Hf3WC4 (space group #194), (10-10) surface / r2SCAN meta-GGA / work function 3.79 eV
BaAuSi (space group #194), (10-13) surface / r2SCAN meta-GGA / work function 2.75 eV
LaThC2 (space group #166), (02-21) surface / r2SCAN+rVV10 / work function 2.71 eV
V5Mn4Fe2 (space group #139), (103) surface / r2SCAN meta-GGA / work function 3.80 eV
YHf2ZrN4 (space group #166), (0001) surface / DFT (PBEsol) / work function 3.45 eV
MgRh2Ga (space group #194), (10-12) surface / r2SCAN meta-GGA / work function 4.33 eV
ErPt3Ga2 (space group P63/mmc), (10-12) surface / r2SCAN meta-GGA / work function 3.77 eV
Ru2Al2Si (space group #139), (001) surface / r2SCAN meta-GGA / work function 2.90 eV
TaBe (space group #63), (111) surface / r2SCAN meta-GGA / work function 4.77 eV
InTi3N2 (space group #194), (10-12) surface / r2SCAN meta-GGA / work function 3.44 eV
CaRh3Zn2 (space group #191), (21-31) surface / DFT (PBEsol) / work function 4.27 eV
Mo5Ge3 (space group #140), (112) surface / r2SCAN meta-GGA / work function 4.17 eV
titanium diarsenide (space group #140), (101) surface / r2SCAN meta-GGA / work function 4.85 eV
HfZr2S (space group #86), (211) surface / r2SCAN meta-GGA / work function 3.61 eV
ScCuSb (space group #186), (11-20) surface / DFT (PBEsol) / work function 4.10 eV
ScPtGa2 (space group #63), (041) surface / r2SCAN meta-GGA / work function 4.13 eV